Computed values

HSE06 predicts that a near-interface O_i at the Al0.25Ga0.75N(0001)/Al2O3 interface (5.9 Å into the Al0.25Ga0.75N from interface 1, the Ga face, (0001), of Al0.25Ga0.75N against Al2O3, bonded to 1 Al + 3 Ga at charge +2, bonded to 1 Al + 2 Ga at charge -2) (remark: one site in one model; shallow levels aren't counted; includes a wider rearrangement of the stack; the defect moves or rebonds away from this site; its depth differs with its charge) has an equilibrium trap charge state with the Fermi level at E_v of Al0.25Ga0.75N of 2 e and an equilibrium charge state with E_F at the conduction band edge of Al0.25Ga0.75N of -2 e.
TASK predicts that a nitrogen dangling bond with two Si neighbours and one Ga neighbour plus an added H atom, near the interface of Si3N4 grown on the polar faces of Al0.25Ga0.75N (1.4 Å inside a-Si3N4, from interface 1, the metal face (0001) of Al0.25Ga0.75N against Si3N4) (remark: one site in one model; shallow levels aren't counted; a lower structure may be missing; the defect moves or rebonds away from this site; the carrier is trapped on other atoms nearby) has an equilibrium trap charge state with the Fermi level at E_v of Al0.25Ga0.75N of 1 e and an equilibrium charge state with E_F at the conduction band edge of Al0.25Ga0.75N of 0.00 e.
HISS gives an Al vacancy near the interface of SiO2 on polar Al0.25Ga0.75N surfaces (interface 1, metal-polar (0001) surface of Al0.25Ga0.75N adjoining SiO2: site 5.9 Å within Al0.25Ga0.75N, bonded to 4 N) (remark: one site in one model; shallow levels aren't counted; the defect moves or rebonds away from this site; includes a wider rearrangement of the stack; a broken-symmetry spin state) an equilibrium trap charge state with the Fermi level at E_v of Al0.25Ga0.75N of 4 e and an equilibrium charge state with E_F at the conduction band edge of Al0.25Ga0.75N of -3 e.